DFT results

| formula | symmetry | case | method | VRH Poisson's ratio | longitudinal wave speed c$_{L}$ in a polycrystal [km s⁻¹] | v$_{t}$ (polycrystal) [km s⁻¹] | elastic-constant Debye temperature T$_{D}$ [K] |
|---|---|---|---|---|---|---|---|
| Na$_{2}$Te | Fm$\bar{3}$m | at 4 GPa | DFT (PBEsol) | 0.354 | 3.856 | 1.834 | 203.5 |